compound  symmetry  system  functional  result
HfNb₄  C2/m  -  hybrid DFT (HSE06)  energy of formation 0.07 eV per atom
CaAl2ZrO6  R3  -  MACE-MPA-0+D3(BJ) (machine-learned potential)  elastic constant C44 87.59 GPa; Poisson's ratio (Hill average) 0.244; longitudinal speed of sound in a polycrystal 7.861 km/s; transverse speed of sound in a polycrystal 4.577 km/s; elastic Debye temperature 696.6 K
TaMoCo₄  F4̄3m  on the lattice of HfMoCo4  r2SCAN+rVV10  density of states within about 0.2 eV of the Fermi level 0.872 states/eV per atom; spin polarisation near the Fermi level -0.21 %; largest spin moment on one atom 1.734 μB
BaSrPtSi  R3m  on the lattice of BaSrPtGe  hybrid DFT (HSE06)  density of states within about 0.2 eV of the Fermi level 0.500 states/eV per atom; mean Fermi velocity 3.734 10⁵ m/s